compound & symmetry & functional & remark & result \\
\hline
HfRuPdGa & I-4m2 & optB88-vdW & doubtful: it includes the strain energy of another functional's geometry & formation energy -0.65 eV per atom \\
Be2Zn3SSe4 & Cm & PBEsol & - & calculated widest gap near the Fermi level 2.159 eV; calculated gap between filled and empty levels 2.159 eV \\